Calculated properties

Task: estimate the HSE result for rhombohedral AlNb2Ru4Ti [R-3m, #166].
Answer: density of states within about 0.2 eV of the Fermi level 0.207 states/eV per atom

Task: estimate the r²SCAN result for Co2PdFe2 [C2/m].
Answer: density of states within about 0.2 eV of the Fermi level 0.591 states/eV per atom, spin polarisation near the Fermi level -60.46 % and largest spin moment on one atom 2.928 μB

Q: What does GAM give for body-centered cubic Ta (-0.5% biaxial strain in the (111) plane)?
A: The density of states within about 0.2 eV of the Fermi level is 1.313 states/eV per atom, the mean Fermi velocity is 5.615 10⁵ m/s, the energy relative to the unstrained cell is 1.313 meV/atom and the mean in-plane stress, positive in tension is -2.066 GPa.

Q: What does MVS give for TiTlBr6 [R-3]?
A: The density of states within about 0.2 eV of the Fermi level is 0.396 states/eV per atom.

Q: What does r²SCAN give for cubic LuNi2 [Fd-3m, #227] (on the lattice of ScNi2)?
A: The density of states within about 0.2 eV of the Fermi level is 0.511 states/eV per atom and the largest spin moment on one atom is 0.000 μB.

Task: estimate the TASK result for monoclinic S4VW [Cm, #8].
Answer: density of states within about 0.2 eV of the Fermi level 0.397 states/eV per atom

Q: What does r²SCAN give for tetragonal AgCu3Mo2Nb2 [P4mm, #99]?
A: The density of states within about 0.2 eV of the Fermi level is 0.759 states/eV per atom.

Q: What does r²SCAN give for tetragonal BiLi3S4 [I4/mmm, #139]?
A: The density of states within about 0.2 eV of the Fermi level is 0.680 states/eV per atom.

Task: estimate the r²SCAN result for monoclinic Al4CoCu2 [C2/m, #12] (+2% biaxial strain in the (001) plane).
Answer: density of states within about 0.2 eV of the Fermi level 0.481 states/eV per atom, energy relative to the unstrained cell 5.295 meV/atom and mean in-plane stress, positive in tension 2.724 GPa

Task: estimate the AM05 result for AgSbTe2 [R-3m].
Answer: density of states within about 0.2 eV of the Fermi level 0.257 states/eV per atom, mean Fermi velocity 7.062 10⁵ m/s, shear modulus (Hill average) 23.60 GPa, Young's modulus (Hill average) 62.98 GPa, energy relative to the Cmmm structure -89.09 meV/atom and Poisson's ratio (Hill average) 0.334

Task: estimate the LDA result for Ir3Si [I4/mcm] (+4.5% biaxial strain in the (001) plane).
Answer: density of states within about 0.2 eV of the Fermi level 0.896 states/eV per atom

Task: estimate the GGA-PBEsol result for trigonal PdRh5 [P-3m1, #164].
Answer: density of states within about 0.2 eV of the Fermi level 1.411 states/eV per atom

Task: estimate the GGA-PBEsol result for orthorhombic Co2NiSn2 [Pmma, #51].
Answer: density of states within about 0.2 eV of the Fermi level 0.743 states/eV per atom, spin polarisation near the Fermi level -9.73 % and largest spin moment on one atom 0.399 μB

Q: What does r²SCAN+rVV10 give for tetragonal FeNi [P42/mmc, #131] (started as Pmmm)?
A: The density of states within about 0.2 eV of the Fermi level is 0.551 states/eV per atom, the spin polarisation near the Fermi level is -50.09 % and the largest spin moment on one atom is 3.021 μB.
As measured, Fe0.5Ni0.5 (alloy, Fm-3m) has an ordered moment of 2.54 μB (single crystal, for Fe, 300 K, disordered, neutron scattering).

Q: What does r²SCAN-L give for monoclinic IrPd5 [C2/m, #12] (on the lattice of IrNi5)?
A: The density of states within about 0.2 eV of the Fermi level is 1.151 states/eV per atom.

Q: What does r²SCAN give for inverse Heusler CoGeMn2 [F-43m, #216] (-2.25% biaxial strain in the (001) plane) (remark: doubtful: the run may have ended in a false, metastable or unconverged electronic or spin state)?
A: The density of states within about 0.2 eV of the Fermi level is 0.481 states/eV per atom, the mean Fermi velocity is 4.170 10⁵ m/s, the spin polarisation near the Fermi level is -21.87 %, the largest spin moment on one atom is 3.805 μB, the orbital moment of the most magnetic element is 0.012 μB and the energy relative to the unstrained cell is 0.612 meV/atom.

Task: estimate the r²SCAN result for Ir4HgIn3 [P4/mmm].
Answer: density of states within about 0.2 eV of the Fermi level 0.244 states/eV per atom

Q: What does MS0 give for hexagonal Pd2Si3 [P63/mmc, #194] (on the lattice of Pd2Ge3)?
A: The density of states within about 0.2 eV of the Fermi level is 0.293 states/eV per atom.

Task: estimate the r²SCAN+rVV10 result for orthorhombic Al2NiPd6 [Fmmm, #69].
Answer: density of states within about 0.2 eV of the Fermi level 0.571 states/eV per atom

Task: estimate the mTASK result for orthorhombic CdCu2O3 [Cmmm, #65].
Answer: density of states within about 0.2 eV of the Fermi level 0.295 states/eV per atom

Q: What does r²SCAN give for rhombohedral AgAlF6 [R-3, #148] (-1% uniaxial strain along [0001]) (remark: doubtful: the average over energy may be far from the value at the Fermi level itself, and can even change the other way)?
A: The density of states within about 0.2 eV of the Fermi level is 1.322 states/eV per atom.

Task: estimate the GGA-PBEsol result for tetragonal Au2GdSi2 [P4/nmm, #129].
Answer: density of states within about 0.2 eV of the Fermi level 0.371 states/eV per atom, spin polarisation near the Fermi level -20.83 % and largest spin moment on one atom 6.931 μB

Q: What does GGA-PBEsol give for rhombohedral GaNi2PtSc4 [R-3m, #166]?
A: The density of states within about 0.2 eV of the Fermi level is 0.652 states/eV per atom, the shear modulus (Hill average) is 45.30 GPa, the Young's modulus (Hill average) is 120.5 GPa, the elastic constant C11 is 185.8 GPa, the elastic constant C12 is 89.21 GPa and the elastic constant C13 is 80.12 GPa.

Task: estimate the BEEF-vdW result for Ba2WCuO6 [I4/mmm] (+1% biaxial strain in the (001) plane).
Answer: density of states within about 0.2 eV of the Fermi level 0.145 states/eV per atom, spin polarisation near the Fermi level -54.37 % and largest spin moment on one atom 0.618 μB

Q: What does r²SCAN give for orthorhombic PbSc [Pnma, #62]?
A: The density of states within about 0.2 eV of the Fermi level is 0.610 states/eV per atom, the shear modulus (Hill average) is 25.20 GPa, the Young's modulus (Hill average) is 67.12 GPa, the Poisson's ratio (Hill average) is 0.332, the longitudinal speed of sound in a polycrystal is 3.474 km/s and the transverse speed of sound in a polycrystal is 1.743 km/s.

Task: estimate the WC result for Hf2Sn [I4/mmm] (-1.5% biaxial strain in the (001) plane) (remark: doubtful: the average over energy may be far from the value at the Fermi level itself, and can even change the other way).
Answer: density of states within about 0.2 eV of the Fermi level 0.519 states/eV per atom

Q: What does GGA-PBEsol give for tetragonal Hf2InV [P4/mmm, #123] (+1% biaxial strain in the (001) plane)?
A: The density of states within about 0.2 eV of the Fermi level is 1.101 states/eV per atom, the mean Fermi velocity is 2.688 10⁵ m/s, the energy relative to the unstrained cell is 1.236 meV/atom and the mean in-plane stress, positive in tension is 1.131 GPa.

Q: What does GGA-PBEsol give for cubic BHf4P3 [Pm-3m, #221]?
A: The density of states within about 0.2 eV of the Fermi level is 0.334 states/eV per atom, the shear modulus (Hill average) is 96.42 GPa, the Young's modulus (Hill average) is 241.9 GPa, the elastic constant C11 is 407.0 GPa, the elastic constant C12 is 43.08 GPa and the elastic constant C44 is 61.21 GPa.

Task: estimate the GGA-PBEsol result for Nb2B3 [Cmcm].
Answer: density of states within about 0.2 eV of the Fermi level 0.269 states/eV per atom

Task: estimate the r²SCAN+SOC result for TaSn2 [P6222].
Answer: density of states within about 0.2 eV of the Fermi level 0.471 states/eV per atom

Q: What does WC give for L12 AgPt3 [Pm-3m, #221] (+2.25% uniaxial strain along [111], other dimensions held)?
A: The density of states within about 0.2 eV of the Fermi level is 0.974 states/eV per atom and the mean Fermi velocity is 4.007 10⁵ m/s.

Task: estimate the BEEF-vdW result for tetragonal CrHf4N4 [I4/m, #87].
Answer: density of states within about 0.2 eV of the Fermi level 0.237 states/eV per atom, spin polarisation near the Fermi level -43.96 % and largest spin moment on one atom 0.356 μB